According to HSE06 hybrid DFT, antimony at the indium position in amorphous InGaZnO4 (remark: this method failed its lab check; a learned potential made the glass) has a SD of the (+1/0) level above E_V over sites of 0.33 eV and a SD of the (+2/0) level above E_V over sites of 0.29 eV.
According to r2SCAN meta-GGA, an interstitial carbon atom in amorphous Zr2Al2O7 (site average, E_F − E_V = 0, C reference: graphite) (remark: the same calculation in HSE06 failed its lab check; a learned potential made the glass) has a formation energy E^f[X^q] at q = -2 of 10.11 eV, a formation energy E^f[X^q] at q = -3 of 13.81 eV and a formation energy E^f[X^q] at q = -4 of 16.84 eV.